crystal	space group	system	method	remark	result
amorphous TiO2 with 4.1 OH per nm²	-	MoCl5 adsorbed, 1.46 nm² cell, gas at 10 Pa	transition-state theory on optB88-vdW//r2SCAN+rVV10	not checked against measurements; includes a surface proton's move; one patch of a glass that a learned potential made	log10 of the equilibrium fractional coverage by the intact molecule at 250 °C, ignoring reactions -1.9
Si vacancy near the interface of pseudomorphic Si0.5Ge0.5 on Si(001)	-	2.0 Å into the Si from interface 1, at a site bonded to 4 Si, Fermi level at the VBM of Si0.5Ge0.5, against Si	r²SCAN	one site in one model; not checked against measurements	formation energy of the -2 charge state 4.02 eV
vacancy-compensated Sr-doped Pca2₁ ZrO2, Sr on 3.12% of cation sites and vacancies on 1.56% of O sites	-	(001) film, 0% biaxial strain, one Zr31SrO63 SQS, lowest-barrier unconstrained switching path found, 32 f.u.	GGA-PBEsol	not checked against measurements	energy barrier for polarization reversal 28.6 meV per formula unit
clean Pt(111)	-	C atom (in C9H9O3Ru; bonded to 3 H and C) of the adsorbed product of the step Ru(dmbd)(CO)3 → C9H9O3Ru* + H* (Ru(dmbd)(CO)3 dissociates at a C-H bond of one of the diene's methyls; dmbd = 2,3-dimethylbutadiene), adsorbate coverage of 0.94 per nm²	PBEsol ΔSCF on r2SCAN+rVV10 geometries	its lab check passed, but had no case like this; the program warned about the relaxation's electronic state; the product may have lower forms	C 1s core-level binding energy relative to E_F (calibrated against one experimental peak) 283.99 eV
vapor-phase MoO2(NH2) splitting into neutral MoO2 and NH2 fragments	-	-	ωB97M-V//ωB97X-D3(BJ)	not checked against measurements	ΔE_diss(0 K) 4.19 eV
sapphire (Al2O3)	-	C_Al–C_O center, charge -1, atom: O with 1 C at 1.46 Å and 3 Al at 1.98 to 2.09 Å, 1.5 Å from the defect	r²SCAN	-	ground-state partial charge on oxygen from Bader analysis -1.41 e; shift in the QTAIM atomic charge of O from its value in the defect-free crystal 0.26 e
a free-standing (100) film of 5 cation layers cut from body-centred tetragonal (P42/mnm) GaN	-	indexed on a 5.5 × 5.5 × 3.2 Å cell, bare	one-shot HSE06 on r2SCAN+rVV10 orbitals and geometries	not checked against measurements	specific surface energy (mean of both faces) 1.2 J m-2; energy referenced to the bulk hexagonal wurtzite (P63mc) crystal 365.2 meV per cation; energy of the crystal that it was cut from relative to the bulk wurtzite (P63mc) phase 104.0 meV per cation
Al substituting for Co at the coincidence interface of Si-terminated CoSi2(111) with Ru(0001)	-	Γ = 1/0.86 atoms/nm², 7:13 interface supercell, twisted by 5.2°, Ru lattice strained 2% and 2%	RPBE	not checked against measurements; an idealized interface, with no sites tried inside the Ru	lowest segregation energy, referenced to a substitutional site in bulk CoSi2 (negative values favour segregation) -1.81 eV
dissociation of adsorbed Mo(NH3)F6 into adsorbed Mo(NH3)F5 and F on Mo/N-terminated β-Mo2N(001)	-	-	harmonic transition-state theory on RPBE//rev-vdW-DF2	the program warned about an electronic state	log₁₀ of the forward rate constant k_f (s⁻¹) at 200 °C 12.6; log₁₀ of the forward rate constant k_f (s⁻¹) at 300 °C 12.7; log₁₀ of the forward rate constant k_f (s⁻¹) at 400 °C 12.8; lg(k_rev/s⁻¹) at 300 °C, site-normalised, unit coverages 11.3
gas-phase ion-pair formation e⁻ + Mo(cod)(CO) → Mo(cod)⁻ + CO⁺ + e⁻	-	cod: 1,5-cyclooctadiene	PBE0-D3(BJ)//ωB97X-D3(BJ)	not checked against measurements; a ground state's spin is unsure	thermodynamic threshold energy at 0 K 15.09 eV
low-density amorphous structure of InGaZnO4 at 5.53 grams per cubic centimetre	-	Zn atom (bonded to 4 O at 1.89 to 2.03 Å), defect-free, melt-quenched sample 8	HSE06 on r2SCAN geometries	such values missed their lab check; a learned potential made the glass; the sign means little, as η is near 1	⁶⁷Zn quadrupole coupling C_Q (eQV_zz/h) 17.1 MHz
La3ZrSb5	P63/mcm	r2SCAN structure	LAK + Boltzmann transport with a constant relaxation time	the same calculation in r2SCAN missed its lab check on Hall coefficients for a constant mean free path; without dispersion, so weakly bound layers or chains may lie too far apart; may not be converged; so anisotropic that a polycrystal's value can lie far from the mean	initial slope dρ_H/dB of the ordinary Hall resistivity for B ∥ a at 295 K (negative if electron-like) 10.1 ×10⁻¹⁰ m³/C; 295 K low-field ordinary Hall coefficient (B along c, electrons negative, holes positive) -0.411 ×10⁻¹⁰ m³/C; ordinary R_H at 295 K (low-field limit, directional average, negative if electron-like) 6.57 ×10⁻¹⁰ m³/C